Calculated properties

Li2VF6 (space group R-3) by HSE -> calculated least direct gap 3.41 eV